Calculated properties

anticotunnite dilithium sulfide, -0.5% isotropic strain within the (100) plane
functional: PET-OMat-S (machine-learned potential)
energy relative to the unstrained cell: 0.216 meV/atom
mean in-plane stress, positive in tension: -0.468 GPa

Al<sub>4</sub>NPAs<sub>2</sub> (space group P-42m), -2% isotropic strain within the (001) plane
functional: MS2
energy relative to the unstrained cell: 7.410 meV/atom
mean in-plane stress, positive in tension: -3.287 GPa

CdAlGaSe<sub>3</sub>Te (space group P1), (100) biaxial strain, ε<sub>∥</sub> = +3%, ε<sub>⊥</sub> = 0
functional: DFT (PBEsol)
energy relative to the unstrained cell: 12.30 meV/atom
mean in-plane stress, positive in tension: 2.272 GPa

NaCuC2 (space group P4/mmm), -2% biaxial strain in the (110) plane
functional: PET-OMAD-S (machine-learned potential)
energy relative to the unstrained cell: 11.38 meV/atom
mean in-plane stress, positive in tension: -5.671 GPa

kesterite copper zinc tin selenide, under uniaxial strain of -3% in the [001] direction
functional: PET-OMAD-S (machine-learned potential)
energy relative to the unstrained cell: 2.349 meV/atom
uniaxial stress, positive in tension: -1.059 GPa

stishovite (silicon(IV) oxide), uniaxial [100] strain of -3%, laterally clamped
functional: SCAN
energy relative to the unstrained cell: 11.03 meV/atom
uniaxial stress, positive in tension: -14.92 GPa

ordered BaHf<sub>0.5</sub>Zr<sub>0.5</sub>O<sub>3</sub> (space group Fm-3m), -3% isotropic strain within the (001) plane
functional: DFT (r2SCAN)
energy relative to the unstrained cell: 34.99 meV/atom
mean in-plane stress, positive in tension: -13.33 GPa

stannite Cu<sub>2</sub>ZnSiTe<sub>4</sub>, +2.4% isotropic strain within the (100) plane
functional: BEEF-vdW
energy relative to the unstrained cell: 5.831 meV/atom
mean in-plane stress, positive in tension: 1.371 GPa

GeSi3C3Sn (space group Cm), +1% biaxial strain in the (010) plane, other dimensions held
functional: DFT (r2SCAN)
energy relative to the unstrained cell: 3.104 meV/atom
mean in-plane stress, positive in tension: 3.632 GPa

Ti<sub>3</sub>TaNb<sub>2</sub>W<sub>3</sub>Al<sub>3</sub> (space group Imm2), (001) biaxial strain, ε<sub>∥</sub> = +2%, ε<sub>⊥</sub> = 0
functional: HISS+SOC
energy relative to the unstrained cell: 17.07 meV/atom
mean in-plane stress, positive in tension: 8.081 GPa

K3Ta2BiO9 (space group P-3m1), +2.25% biaxial strain in the (0001) plane, other dimensions held
functional: MACE-MPA-0 (machine-learned potential)
energy relative to the unstrained cell: 13.65 meV/atom
mean in-plane stress, positive in tension: 6.581 GPa

zincblende carborundum, +1.5% isotropic strain within the (110) plane
functional: Tersoff (force field)
energy relative to the unstrained cell: 7.656 meV/atom
mean in-plane stress, positive in tension: 8.155 GPa